DFT results

At the DD-PBE0 on HSE06 geometries level, the vacancy–Ti complex (V_O–Ti_Hf) in hafnon (HfSiO4) (charge -1, spin 1/2, about Cs symmetry, nucleus: Si with 3 O at 1.68 to 1.69 Å, 3.37 Å from the atom with the most spin) (remark: the isotropic part lacks core polarization) shows an isotropic ²⁹Si hyperfine coupling a of 36.6 MHz and an axial ²⁹Si hyperfine coupling b (A∥ = a + 2b) of 1.11 MHz.